Simulation summary

At the PBEsol ΔSCF on r2SCAN geometries level, an O atom (bonded to 3 Al at 1.76 to 1.94 Å; 2.7 Å from the defect's centre; 3.6 Å into the amorphous Al2O3 from the electrode's outer plane) at interstitial Cl (2.2 Å into the amorphous Al2O3 from the electrode's outer plane) in a stack of Mo(110)/a-Al2O3/Mo(110) stack with 6.2 extra O atoms per nm² (remark: atoms' shifts narrowly missed their lab check; one small model of the interface; the stack has a lower, rebuilt form; includes a wider rearrangement of the stack) shows an O 1s binding energy shift with respect to the same atom without the defect of -0.80 eV, a ΔEB^initial(O 1s) vs. the same atom without the defect of -1.02 eV and a contribution of final-state screening to the oxygen 1s XPS shift compared with the same atom without the defect of 0.22 eV.